{"compound": "Cs2Te5", "space_group": "C2/m", "method": "DFT-PBEsol", "G_VRH [GPa]": 8.78, "aggregate Young's modulus Y (VRH) [GPa]": 22.58, "ν_VRH": 0.286, "longitudinal wave speed cL in a polycrystal [km s⁻¹]": 2.343, "aggregate shear-wave velocity VS [km s⁻¹]": 1.283}
{"compound": "GaAlP2", "space_group": "P3m1", "method": "PET-OMAD-S (machine-learned potential)", "G_VRH [GPa]": 42.65, "aggregate Young's modulus Y (VRH) [GPa]": 108.5, "elastic stiffness coefficient c11 [GPa]": 141.4, "elastic stiffness coefficient c12 [GPa]": 56.02, "elastic stiffness coefficient c13 [GPa]": 39.11, "elastic stiffness coefficient c33 [GPa]": 164.9}
{"compound": "CaMgGe", "space_group": "P4/nmm", "method": "PET-OMat-S (machine-learned potential)", "G_VRH [GPa]": 31.89, "aggregate Young's modulus Y (VRH) [GPa]": 76.76, "elastic stiffness coefficient c11 [GPa]": 91.76, "elastic stiffness coefficient c12 [GPa]": 10.27, "elastic stiffness coefficient c13 [GPa]": 27.17, "elastic stiffness coefficient c33 [GPa]": 75.57}
{"compound": "ordered Cd0.4Hg0.6Te", "space_group": "I-4m2", "method": "DFT-PBEsol", "G_VRH [GPa]": 14.03, "aggregate Young's modulus Y (VRH) [GPa]": 37.85, "elastic stiffness coefficient c11 [GPa]": 64.94, "elastic stiffness coefficient c12 [GPa]": 24.38, "elastic stiffness coefficient c13 [GPa]": 36.08, "elastic stiffness coefficient c33 [GPa]": 51.93}